Compound & System & Theory & Remark & ¹⁷O NMR quadrupolar coupling parameter C_Q [MHz] & η$_{Q}$ \\
\hline
low-density a-InGaZnO$_{4}$ (ρ = 4.75 g/cm³) & O atom (bonded to 2 In, 1 Ga and 1 Zn; 3.09 Å from the defect) at an O vacancy holding one H (charge +1; as H on metal; the missing O was bonded to 2 In and 1 Ga; nearest metals Ga at 1.8 Å, In at 2.3 Å, In at 2.7 Å, Zn at 3.2 Å and In at 3.5 Å) & DFT (r2SCAN) & such values missed their lab check; a learned potential made the glass & -2.13 & 0.34 \\